## tetragonal MnFeTaO<sub>6</sub> (P-42<sub>1</sub>m, no. 113)
r2SCAN results
magnetization M: 0.0 μB per atom

## monoclinic AuS<sub>2</sub>I (C2/m, no. 12)
r²SCAN+rVV10 results
magnetization M: 0.0 μB per atom

## hexagonal FeB<sub>2</sub> (P6/mmm, no. 191)
r2SCAN results
magnetization M: 1.1 μB per atom

## hexagonal Ta<sub>7</sub>Rh<sub>3</sub>B<sub>8</sub> (P6/mmm, no. 191)
PBE results
magnetization M: 0.0 μB per atom

## CdMn4Se5 (I-4)
r²SCAN+rVV10 results
magnetization M: 0.0 μB per atom

## hexagonal KSnBi (P6<sub>3</sub>mc, no. 186)
r2SCAN results
magnetization M: 0.0 μB per atom

## cubic Cs<sub>2</sub>O (Pn-3m, no. 224)
PBE results
magnetization M: 0.0 μB per atom

## orthorhombic TaMo<sub>3</sub>B<sub>2</sub>C<sub>2</sub> (Amm2, no. 38)
r2SCAN results
magnetization M: 0.0 μB per atom

## orthorhombic EuH<sub>2</sub> (Pnma, no. 62)
r2SCAN results
magnetization M: 2.3 μB per atom

## Ti3Mo2S2 (I4/mmm)
r2SCAN results
magnetization M: 0.0 μB per atom

## monoclinic K<sub>2</sub>Mn<sub>3</sub>S<sub>4</sub> (P2/c, no. 13)
r2SCAN results
magnetization M: 0.0 μB per atom

## ZnCs2ClF3 (Pnma, no. 62)
r2SCAN results
magnetization M: 0.0 μB per atom